Simulation summary

compound & space group & case & functional & remark & result \\
\hline
free-standing (110) slab of tetragonal (P42/nmc) Hf$_{0.5}$Zr$_{0.5}$O$_{2}$ with 6 cation layers & - & 1 H$_{2}$O adsorbed on each side of the slab per 26 Å² cell, Hf and Zr on alternating planes, indexed to a 3.6 × 3.6 × 5.2 Å bulk cell & PBEsol on r2SCAN+rVV10 geometries & not checked against measurements; it may have no barrier to the lower form; sensitive to the arrangement of H; only metastable & magnitude of the vacuum potential step across the slab 0.03 eV \\
indium-doped zinc blende Ga$_{0.75}$Sc$_{0.25}$N, 12.5 at.% on the cation sublattice & - & σ = 0, single SQS configuration, Ga$_{30}$Sc$_{12}$In$_{6}$N$_{48}$ & PBEsol & not checked against measurements & E − E$_{wz}$ 44.6 meV per formula unit \\
W & Pm$\bar{3}$n & O–vacancy complex, the lowest of the inequivalent W sites, vacancies in equilibrium, under 1 bar of O2, if no compound forms & PBEsol on rescaled r2SCAN geometries & not checked against measurements & log₁₀ solubility of O (O/host atomic ratio) at 100 °C -25.6; log₁₀ solubility of O (O/host atomic ratio) at 400 °C -16.0; log₁₀ solubility of O (O/host atomic ratio) at 800 °C -11.5 \\
β-Si$_{3}$N$_{4}$(0001) (6.0 NH$_{2}$/nm², 6.0 NH/nm²) & - & F atom (bonded to N of the surface) of reacted ClF3 (split into ClF2 (with no bond to the surface) and F (on N)), at a coverage of 0.67/nm² & r2SCAN ΔSCF on r2SCAN+rVV10 geometries & not checked against measurements; other products may be lower & initial-state part of the F 1s shift (relative to F bonded to Cl in gaseous ClF3, the mean over its unlike such atoms) -0.66 eV \\
noncentrosymmetric orthorhombic Pca2₁ polymorph of Hf$_{0.5}$Zr$_{0.5}$O$_{2}$ & - & (001) film, +1% biaxial strain, Hf$_{16}$Zr$_{16}$O$_{64}$ SQS cell, homogeneous polarization switching via Pbcm with O crossing the cation planes & r2SCAN+rVV10 & this method missed its lab check; real films switch at far lower fields & E$_{c}$,int from the path's maximum slope, forward direction 15.4 MV/cm; E$_{c}$,int from the path's maximum slope, backward direction 15.5 MV/cm \\
Sn-doped anatase TiO$_{2}$ (1 Sn replacing Ti per 8 f.u.) & - & (001) film at +2% biaxial strain, space group P2, the ideal anatase cell's axes a ≤ b & PBEsol on r2SCAN+rVV10 geometries & this method missed its lab check & ε$_{∞}$ along a 6.41; high-frequency relative permittivity ε$_{∞}$ in the b direction 6.41; ε$_{∞}$ along c 6.07 \\
AlH–acac bond cleavage in AlH(acac)*, leaving AlH* and acac*, on Co(0001) & - & acac: acetylacetonate & rev-vdW-DF2 & this method puts whole depositions too far uphill & energy change of the surface reaction, each species adsorbed on its own 1.30 eV \\
silicon (100)-(2×1) with a single chlorine on each dimer atom & - & etch step (*Ge)2SiCl2 + HCl(g) → (*Ge)SiCl3 + *GeH (HCl breaking the Si-Ge back bond; once the site has reacted with 1 Cl2; Ge in place of two of the site's Si neighbours), A = 1.18 nm² per surface cell & RPBE//r2SCAN+rVV10 & r2SCAN+rVV10 missed its lab check on barriers; a lower path may exist; includes the strain of a crowded layer & activation barrier relative to the adsorbed state 2.25 eV; transition state energy with respect to the separated reactants 2.34 eV; reverse activation energy 1.67 eV; overall energy barrier (largest energy rise from any state to any later state) 2.34 eV \\
zincblende SiC & - & Sr-for-C substitution ($\mathrm{Sr_{C}}$), defect charge +4, concentration 1e20 cm⁻³, carrier-phonon scattering not included & HSE06 (partly with r2SCAN force constants) + T-matrix and Boltzmann transport & the same calculation in r2SCAN missed its lab check on dopants that give free carriers; the defect's scattering is probably a little low; from a small supercell, whose images affect the defect strongly; rough, as an atom is too loosely held to be harmonic & lattice thermal conductivity κ$_{L}$ at 300 K for a boundary mean free path of 20 nm 26.4 W/mK; lattice thermal conductivity κ$_{L}$ at 300 K for a boundary mean free path of 100 nm 55.5 W/mK; lattice thermal conductivity κ$_{L}$ at 300 K for a boundary mean free path of 1000 nm 98.8 W/mK \\
reaction Ti(CH3CH(CH3)O)4* + H* → Ti(CH3CH(CH3)O)3* + CH3CH(CH3)OH* on Al-terminated γ-TiAl(110) & - & - & r2SCAN+rVV10//rev-vdW-DF2 & the same calculation in rev-vdW-DF2 missed its lab check; the slab's lower magnetic state isn't used & activation energy relative to the separately adsorbed reactants 2.29 eV \\
a-HfO$_{2}$ with an OH site density of 6.7 sites/nm² & - & tetrakis(tert-butoxo)hafnium adsorbed on a full inhibitor layer of acetic acid (bound by AcOH + OH* → C2H3O2* + H2O; 6.7 per nm²), less one molecule per cell,, at a gas pressure of 10 Pa, in a 1.19 nm² simulation cell & transition-state theory on HSE06-D3(BJ)//r2SCAN+rVV10 & not checked against measurements; crowded by its periodic images; one patch of a glass that a learned potential made; with estimated vibrations & log₁₀ of the equilibrium fractional surface coverage of the undissociated molecule at 250 °C, reactions excluded -8.0 \\
methylated a-SiO$_{2}$ slab modeling SiOCH, bearing 2.8 Si-CH$_{3}$ groups and 1.4 OH groups per nm² & - & butanal adsorbed, slab cell with a surface area of 1.45 nm² & r2SCAN+rVV10 & one patch of a glass that a learned potential made; the slab may have a lower form & minimum interatomic distance between O of the adsorbed molecule and H of the substrate surface 1.72 angstrom; net molecular charge in the adsorbed state (Bader partitioning) 0.03 e \\